Simulation summary

Nb5Ga13 [Cmmm] was studied in r2SCAN meta-GGA, where its elastic constant (C11) equals 263 GPa, its elastic constant (C12) equals 60.0 GPa, its elastic constant (C13) equals 115 GPa, its elastic constant (C22) equals 231 GPa, its elastic constant (C23) equals 77.7 GPa and its elastic constant (C33) equals 248 GPa.